Simulation summary

According to PBE, Cd3Se2Te2Zn in P3m1 (uniaxial strain ε = -1.5% along [0001]) has a mean transverse normal strain of 0.478 %.
According to r2SCAN, Ga2NP in P3m1 (uniaxial strain ε = -1.2% along [0001]) has a mean transverse normal strain of 0.255 %.
According to PBE, orthorhombic GeMnNi in Pnma (uniaxial strain ε = +1.2% along [010]) (remark: doubtful) has a mean transverse normal strain of -0.489 %.
According to r2SCAN, GePb2Sn in P-4m2 (uniaxial strain ε = -1% along [110]) has a mean transverse normal strain of 0.374 %.
At the PBEsol level, rutile-type O2Rh (uniaxial strain ε = +2.25% along [110]) shows a mean transverse normal strain of -0.376 %.
At the PBEsol level, Hg2SSe in P-4m2 (+0.5% uniaxial strain along [001]) shows a mean transverse normal strain of -0.215 %.
According to PBE+D3(BJ), WMoS2Se2 in P3m1 (+2% uniaxial strain along [11-20]) has a mean transverse normal strain of -0.356 %.
According to PBE, In3Ga2Al3N8 in P3m1 (+1.2% uniaxial strain along [11-20]) has a mean transverse normal strain of -0.306 %.
At the PBEsol level, Li2NbS6Ta in R-3 (uniaxial strain ε = -1.5% along [0001]) shows a mean transverse normal strain of 0.546 %.
According to PBEsol, ferroelectric LiTaO3 in R3c (+0.8% uniaxial strain along [0001]) has a mean transverse normal strain of -0.232 %.
At the PBEsol level, CdTe2Zn in P3m1 (uniaxial strain ε = +1.6% along [1-100]) shows a mean transverse normal strain of -0.486 %.
According to PBEsol, stishovite (O2Si) in P4_2/mnm (uniaxial strain ε = +1.5% along [110]) has a mean transverse normal strain of -0.139 %.